Simulation summary

1. Al₂GaInP₄ (space group Amm2, orthorhombic): r²SCAN bulk elastic modulus 84 GPa
2. scheelite-type SrWO$_{4}$, +0.75% [110] uniaxial strain: MACE-MPA-0 (machine-learned potential) strain energy per atom 0.216 meV per atom, uniaxial normal stress (compression negative) 0.598 GPa
3. trigonal Ti$_{3}$Mo$_{2}$Ge$_{3}$C$_{8}$ (space group P3m1), constrained to the Ti$_{3}$Mo$_{2}$Si$_{3}$C$_{8}$ lattice: PBEsol mean density of states in a window of roughly ±0.4 eV centred on E$_{F}$ 0.305 states/eV per atom
4. monoclinic PbSi$_{3}$ (space group C2/m): PET-OMat-S (machine-learned potential) (remark: metallic, and in good metals electrons carry most of the heat; the lattice part leaves out scattering by electrons, so may be too high) directionally averaged lattice thermal conductivity κ$_{L}$ at 300 K 10.20 W/mK, mean κ$_{lat}$ of the monoisotopic crystal at T = 300 K 10.42 W/mK
5. triclinic I$_{8}$Br$_{3}$Cl (space group P1): optB86b-vdW (remark: doubtful: it includes the strain energy of another functional's geometry) alloy formation enthalpy from the C2 parent compounds I$_{2}$Br and I$_{2}$Cl 0.663 meV per atom
6. hexagonal LaPtCu$_{4}$ (space group P-6m2): HISS+SOC theoretical VBM–CBM gap 0.00 eV
7. CaMgSe2 (space group R-3m): PBEsol on HSE06 bands with spin–orbit coupling electron mobility averaged over all directions at 300 K 66.67 cm² V⁻¹ s⁻¹, in-plane (basal) electron mobility at 300 K 65.66 cm² V⁻¹ s⁻¹, c-axis electron mobility at 300 K 68.71 cm² V⁻¹ s⁻¹, p-type carrier mobility at 300 K (orientational average) 38.74 cm² V⁻¹ s⁻¹, μ$_{h}$ in the basal plane at 300 K 27.57 cm² V⁻¹ s⁻¹, out-of-plane (c-axis) hole mobility at 300 K 61.06 cm² V⁻¹ s⁻¹
8. BaO₃Pt (space group Cmcm, orthorhombic): DD-RSH-CAM theoretical minimum direct band gap 3.177 eV